DFT results

Ruddlesden-Popper Ba5Sn4O13, stress-free, space group I4/mmm, the ideal Ruddlesden-Popper cell's axes a ≤ b, single domain at 0 K and fixed strain / DFT (LDA) / static permittivity along a: 20.6 / static permittivity along b: 20.6 / static permittivity along c: 16.9